At the r2SCAN meta-GGA level, tetragonal Mn2Ni3Cu (space group P4/mmm) shows a DOS within ~0.4 eV of EF of 0.795 states/eV per atom, a G_Hill of 78.19 GPa, a modulus of elasticity (Hill average) of 201.6 GPa, a highest Γ-point phonon frequency of the simulation cell of 279.0 cm⁻¹, a maximum local spin moment of 3.652 μ_B and a νH of 0.289. At the HISS level, monoclinic Lu2InSn3O6 (space group C2/m) shows a DOS within ~0.4 eV of EF of 0.107 states/eV per atom. According to r²SCAN+SOC, orthorhombic Ta4ZrNbW2Co4 (space group Amm2) (-0.75% isotropic strain within the (001) plane) has a DOS within ~0.4 eV of EF of 0.873 states/eV per atom, a strain energy per atom of 1.561 meV per atom and a direction-averaged in-plane stress σip (positive for tension) of -2.249 GPa. According to vdW-DF-cx, AlB6N4P3 (space group R3m) (-1.5% biaxial strain in the (0001) plane) has a DOS within ~0.4 eV of EF of 0.052 states/eV per atom. According to WC, NbV3Au3 (space group P6mm) (remark: not the ground state; doubtful) has a DOS within ~0.4 eV of EF of 1.302 states/eV per atom. At the r2SCAN meta-GGA level, orthorhombic Zr2TaRu6In3 (space group Cmmm) shows a DOS within ~0.4 eV of EF of 0.471 states/eV per atom. According to SCAN, tetragonal Au2Pb2BiSb (space group P-4m2) (remark: doubtful) has a DOS within ~0.4 eV of EF of 0.324 states/eV per atom. At the GGA-PBEsol level, hexagonal Ti2Cu3Ag (space group P-6m2) shows a DOS within ~0.4 eV of EF of 0.707 states/eV per atom, a G_Hill of 57.95 GPa, a modulus of elasticity (Hill average) of 153.7 GPa, a highest Γ-point phonon frequency of the simulation cell of 254.9 cm⁻¹, a ΔE_mix vs. P6/mmm TiCu2 and P6/mmm TiAg2 of 33.92 meV per atom and a νH of 0.326. According to r2SCAN meta-GGA, trigonal Zr3Hf2NbN6 (space group P3m1) (constrained to the Zr3Ti2NbN6 lattice) has a DOS within ~0.4 eV of EF of 0.309 states/eV per atom. At the HSE06+D3(BJ) level, SnHfTa2S8 (space group P2/m) shows a DOS within ~0.4 eV of EF of 0.285 states/eV per atom. According to TM, monoclinic HfPtZn (space group P21/m) has a DOS within ~0.4 eV of EF of 0.428 states/eV per atom. According to HSE06 hybrid DFT, cubic LaPo (space group Fm-3m) has a DOS within ~0.4 eV of EF of 0.671 states/eV per atom and a highest Γ-point phonon frequency of the simulation cell of 129.6 cm⁻¹.